Calculated properties

ordered CdS0.5Te0.5 (11-20) [R3m] (film thickness 4.4 Å) was studied in HSE, where its electron affinity χ equals 3.29 eV.

Mg1 Nd2 O6 Ti1 (010) [P2_1/c] (film thickness 8.4 Å) was studied in GGA-PBEsol, where its electron affinity χ equals 4.07 eV.